Simulation summary

Crystal & Case & Method & Remark & ¹⁷O C_Q [MHz] \\
\hline
low-density amorphous InGaZnO$_{4}$ (5.53 g/cm³) & O atom (bonded to 1 In, 2 Ga and 1 Zn; 3.05 Å from the defect) at interstitial H (charge -1; as H on metal; nearest metals Zn at 1.6 Å, Zn at 2.0 Å, Zn at 2.6 Å, Ga at 3.1 Å and Ga at 3.2 Å) & LAK on r2SCAN geometries & such values missed their lab check; a learned potential made the glass; usually not the lowest form at this charge; the sign means little, as η is near 1 & -3.22 \\